Task: estimate the r²SCAN+rVV10 result for HfS3(001) covered by Sb2Te3(0001), fit 2.
Answer: ideal work of separation (W_sep) 0.295 J/m^2, smallest cross-interface atomic separation 3.74 Å and interfacial dipole -0.0470 eV